1. short-circuited SrMoO3/KNbO3/SrMoO3 (001) capacitor with a tetragonal P4mm film and SrO-terminated electrodes, 17-cation-layer film, NbO2 termination, SrMoO3 (cubic perovskite) strained to the film lattice, abrupt monodomain model: TASK on r2SCAN+rVV10 geometries (remark: the same calculation in HSE06 missed its lab check; sensitive to the k-mesh; carriers spilled into the film in r2SCAN+rVV10, so barriers and fields reflect a pinned band edge, not the interface; rough, as the potential in the film isn't linear) electron barrier (interface that the polarization points away from) -0.36 eV, electron barrier (interface that the polarization points toward) -0.35 eV, hole barrier (interface that the polarization points away from) 2.78 eV, hole barrier (interface that the polarization points toward) 2.76 eV
2. wurtzite Al0.67Sc0.33N(0001) film sandwiched between two Al(111) electrodes under short-circuit boundary conditions, 8 cation planes thick, ordered alloy with zigzag chains of the rarer cation, fcc Al strained to fit the film, abrupt single-domain model, with 1/3 H added for each outermost cation at its top interface, polarized away from the top interface: LDA on r2SCAN+rVV10 geometries (remark: the same calculation in HSE06 missed its lab check; an electrode reconstructed) electron barrier (interface that the polarization points away from) 0.74 eV, electron barrier (interface that the polarization points toward) 0.85 eV, hole barrier (interface that the polarization points away from) 2.09 eV, hole barrier (interface that the polarization points toward) 1.97 eV
3. tetragonal P4mm PbTiO3(001) ferroelectric capacitor with Pt(001) electrodes under short-circuit boundary conditions, 17 cation planes thick, ending in TiO2, fcc Pt strained to fit the film, abrupt single-domain model, with Hf in place of all the outermost cations at its top interface, polarized away from the top interface: RPBE on r2SCAN+rVV10 geometries (remark: the same calculation in HSE06 missed its lab check) electron barrier (interface that the polarization points away from) 0.47 eV, electron barrier (interface that the polarization points toward) 0.38 eV, hole barrier (interface that the polarization points away from) 1.31 eV, hole barrier (interface that the polarization points toward) 1.40 eV
4. shorted metal-ferroelectric-metal structure of Pca2_1 Hf0.5Zr0.5O2(001) with W(110) as top and bottom electrodes, 8 cation layers thick, ordered alloy, bcc W strained to match the film, abrupt interfaces, single domain, polarization relative to cubic fluorite, 1/2 extra F per outermost cation at the top interface, P pointing away from that interface: PBEsol on r2SCAN+rVV10 geometries (remark: the same calculation in HSE06 missed its lab check) electron barrier (interface that the polarization points away from) 1.21 eV, electron barrier (interface that the polarization points toward) 1.62 eV, hole barrier (interface that the polarization points away from) 2.84 eV, hole barrier (interface that the polarization points toward) 2.43 eV